Computed values

rev-vdW-DF2//r²SCAN+rVV10 run on bare Mo(110) slab, tetrakis(dimethylamido)hafnium adsorbed on a full inhibitor layer of acetylacetone (enol) (bound by Hacac → C5H7O2* + ½ H2; 3.3 per nm²), 1.54 nm² cell (remark: not checked against measurements) finished: molecular ΔE_ads (negative for binding) = -0.63 eV
r²SCAN+rVV10 run on a-Al2O3 with a surface OH coverage of 7.2 per nm², MoCl5 adsorbed on a full inhibitor layer of isopropanol (bound by iPrOH + OH* → C3H7O* + H2O; 3.6 per nm²), less one molecule per cell,, 1.11 nm² cell (remark: not checked against measurements; one patch of a glass that a learned potential made; the slab has a lower form) finished: molecular ΔE_ads (negative for binding) = -1.01 eV